Crystal, Case, Theory, Remark, Ga 1s XPS binding energy shift (initial-state approximation) referenced to the mean of all Ga sites in the defect-free film [eV], Initial-state Ga 1s core-level binding energy shift relative to the same atom in the defect-free structure [eV]
a-InGaZnO4 model prepared by cooling at 270 K/ps, "Ga atom (bonded to 5 O; 3.63 Å from the defect) at an O vacancy holding one H (charge -1; as H on metal; the missing O was bonded to 1 In and 3 Zn; nearest metals In at 1.6 Å, In at 1.8 Å, Zn at 2.0 Å, Zn at 3.6 Å and In at 3.9 Å)", r²SCAN, "not checked against measurements; a learned potential made the glass; metals trap two of the electrons, and in HSE06 such forms are almost never as stable as charge +1; includes a lasting rearrangement of the glass; without the cell's charged background, about 0.2 eV higher per unit of positive charge; with the core hole its sign may differ", -0.22, 0.06